{"compound": "Mg3Hf3Tl2", "space_group": "Amm2", "method": "DFT (LDA)", "E_f [eV atom⁻¹]": -0.01}
{"compound": "InGaPSb", "space_group": "P3m1", "method": "LAK", "remark": "doubtful: it includes the strain energy of another functional's geometry", "E_f [eV atom⁻¹]": -0.29}
{"compound": "Pb4Ge5C", "space_group": "R3m", "method": "DFT-PBEsol", "E_f [eV atom⁻¹]": 0.62}
{"compound": "Zr2VN3", "space_group": "C2/m", "method": "DFT-PBE", "E_f [eV atom⁻¹]": -1.67}